* K₂La₂ZrSn₃O₁₂ (I4mm, tetragonal): SevenNet-0 (machine-learned potential) Γ-point frequency of the computational cell's topmost phonon branch 769.7 cm⁻¹
* ordered Ga₀.₅Al₀.₅As₀.₅P₀.₅ (Cm, monoclinic): DFT (PBEsol) Γ-point frequency of the computational cell's topmost phonon branch 428.5 cm⁻¹, excess enthalpy over a mechanical mixture of Cm GaAlAs₂ and Cm GaAlP₂ 1.918 meV atom⁻¹